When orthorhombic SrZnAl$_2$S$_5$ in P2$_1$2$_1$2$_1$ is calculated with DFT-r2SCAN, the calculated density is 2.90 g cm⁻³, the decomposition energy (negative if stable) is 112 meV/atom and the cohesive energy E$_c$ is 4.23 eV/atom. We ran DFT-r2SCAN on rhombohedral BeCN$_2$ in R$\bar{3}$m and found that its volume is 12.9 Å^3/atom. When rhombohedral CaSn$_4$ in R$\bar{3}$m is calculated with DFT-r2SCAN, the net spin moment is 0.00 μB per atom. We ran DFT-r2SCAN on a (10$\bar{1}$0) slab of rhombohedral Ti$_6$Mo$_2$Ge in R$\bar{3}$ and found that its surface energy per unit area is 1.95 J m-2. When monoclinic Cu$_3$SnO$_4$ in C2/m is calculated with r2SCAN+U+rVV10, the calculated density is 6.25 g cm⁻³ and the decomposition energy (negative if stable) is 34 meV/atom. We ran r2SCAN+U on tetragonal ZnMnO$_2$ in I$\bar{4}$2m and found that its calculated density is 5.04 g cm⁻³ and its decomposition energy (negative if stable) is 20 meV/atom. When orthorhombic Cu$_2$ScO$_2$F in Pnna (without spin polarization) is calculated with DFT-r2SCAN, the theoretical energy band gap is 1.70 eV. We ran DFT-r2SCAN on trigonal HfMo$_2$Mn in P3m1 and found that its largest local moment is 3.04 Bohr magnetons, its volume magnetization μ$_{0M}$ is 0.00 T, its abs((N_↑ − N_↓)/(N_↑ + N_↓)) at E$_F$ is 0.00 % and its min(E$_{non}$-FM) − E$_{FM}$ is -112 meV per magnetic atom. When the (101) surface of NiPo in P4/nmm (no spin) is calculated with r2SCAN+rVV10, the electron work function is 4.48 eV. When orthorhombic Ba$_3$RhAs$_3$ in Cmme is calculated with DFT-r2SCAN, the calculated density is 5.28 g cm⁻³, the decomposition energy (negative if stable) is 181 meV/atom, the cohesive energy E$_c$ is 3.91 eV/atom and the density of states at the Fermi level is 0.73 per eV per atom. We ran PET-OMat, harmonic, on a structure that the potential relaxed and DFT didn't on monoclinic AlRuO$_3$ in P2$_1$/c and found that its minimum optical mode frequency at Γ from a machine-learning force field (MLFF, imaginary modes negative) is 40 cm^-1, its highest Γ-point phonon frequency without LO-TO splitting (machine-learning potential) is 804 cm^-1, its minimum phonon frequency over cell-doubling q-points with a machine-learned interatomic potential (negative values denote imaginary frequencies) is -37 cm^-1, its largest imaginary phonon frequency from a machine-learning potential (given as negative, 0 if none) is -37 cm^-1 and its highest phonon frequency from a machine-learned interatomic potential is 821 cm^-1. We ran r2SCAN+U on rhombohedral Mn$_2$FeRuO$_6$ in R3 and found that its K$_0$ is 162 GPa. We ran DFT-r2SCAN on a (203) slab of tetragonal Li$_2$VN$_2$ in P4$_2$/nmc and found that its surface energy per unit area is 0.55 J m-2. We ran PET-OMat, harmonic, on a structure that the potential relaxed and DFT didn't on V2OS3 in Pm and found that its minimum optical mode frequency at Γ from a machine-learning force field (MLFF, imaginary modes negative) is 7 cm^-1, its highest Γ-point phonon frequency without LO-TO splitting (machine-learning potential) is 766 cm^-1, its minimum phonon frequency over cell-doubling q-points with a machine-learned interatomic potential (negative values denote imaginary frequencies) is 3 cm^-1, its largest imaginary phonon frequency from a machine-learning potential (given as negative, 0 if none) is 0 cm^-1, its highest phonon frequency from a machine-learned interatomic potential is 808 cm^-1 and its average phonon frequency from a machine-learning interatomic potential is 282 cm^-1. When orthorhombic Rb$_2$SnO$_2$S in Cmcm is calculated with DFT-HSE06, the theoretical energy band gap is 3.48 eV. We ran DFT-r2SCAN on LiSc4AlS8 in F-43m and found that its formation energy from the elements is -1.97 eV/atom. When triclinic TiSeF$_8$ in P$\bar{1}$ (without spin polarization) is calculated with r2SCAN+rVV10, the calculated density is 3.37 g cm⁻³ and the cohesive energy E$_c$ is 4.22 eV/atom. We ran DFT-r2SCAN on a (110) slab of tetragonal Nb$_2$Tc in I4/mmm and found that its electron work function is 4.37 eV. When orthorhombic TlFeI$_3$ in Pnma is calculated with r2SCAN+U+rVV10, the largest local moment is 3.62 Bohr magnetons, the volume magnetization μ$_{0M}$ is 0.00 T and the min(E$_{non}$-FM) − E$_{FM}$ is -3 meV per magnetic atom. We ran DFT-r2SCAN on rhombohedral Ni$_{18}$AlO$_{38}$ in R$\bar{3}$ and found that its formation energy from the elements is -0.95 eV/atom. When Ti2Cu2N in P-3m1 is calculated with a learned potential, on a structure that the potential relaxed and DFT didn't, the MLIP-relaxed volume (no DFT relaxation) is 12.48 Å^3/atom, the MLFF formation energy E$_{form}$ of the MLFF-optimised structure without DFT re-optimisation is -0.664 eV/atom and the MLP-predicted formation energy with respect to competing phases for a structure relaxed by the MLP only, without DFT is 136 meV/atom. We ran r2SCAN+rVV10 on monoclinic SnTeO$_4$ in P2$_1$ and found that its calculated density is 6.45 g cm⁻³, its decomposition energy (negative if stable) is 35 meV/atom and its cohesive energy E$_c$ is 4.40 eV/atom. When monoclinic LaCu$_5$Si in C2/m (without spin polarization) is calculated with DFT-r2SCAN, the volume is 15.7 Å^3/atom. When trigonal Mg$_6$Ni$_3$Fe$_2$O$_{12}$ in P$\bar{3}$m1 is calculated with r2SCAN+U, the formation energy from the elements is -2.26 eV/atom. When orthorhombic La$_2$HfO$_4$ in Pnma is calculated with DFT-r2SCAN, the volume is 18.6 Å^3/atom. When cubic Li$_2$CdGe in Fm$\bar{3}$m is calculated with r2SCAN+D4, the modulus of rigidity is 18 GPa and the Young's modulus is 48 GPa. When RhRu2O6 in C2/m is calculated with DFT-r2SCAN, the largest local moment is 0.72 Bohr magnetons, the volume magnetization μ$_{0M}$ is 0.00 T, the abs((N_↑ − N_↓)/(N_↑ + N_↓)) at E$_F$ is 0.00 % and the min(E$_{non}$-FM) − E$_{FM}$ is -21 meV per magnetic atom. When a (20$\bar{1}$) slab of monoclinic Hf$_3$TaGaSi in C2 is calculated with DFT-r2SCAN, the surface energy per unit area is 2.41 J m-2. When a (0001) slab of hexagonal Sc$_2$Mn$_3$Fe in P6$_3$/mmc is calculated with DFT-PBEsol, the electron work function is 2.86 eV. When ZrCoRh2 in P4/mmm (double counting: fixed, bands: r2scan, kelvin: 600) is calculated with r2SCAN+DMFT at 600 K with a fixed double counting, paramagnetic, the DMFT spectral gap in the paramagnetic state is 0.0 eV, the largest long-lived local moment along one axis in paramagnetic DMFT is 0.78 Bohr magnetons and the largest unscreened (instantaneous) local moment along one axis within DMFT is 1.60 Bohr magnetons. When rhombohedral lead titanate in R$\bar{3}$ is calculated with r2SCAN+rVV10, the modulus of rigidity is 19 GPa and the Young's modulus is 44 GPa. In experiments on PbTiO3 (P4mm), the Young's modulus is 81 GPa (298 K). When tetragonal BaRu$_2$Sb$_2$ in I4/mmm is calculated with DFT-r2SCAN, the net spin moment is 0.00 μB per atom.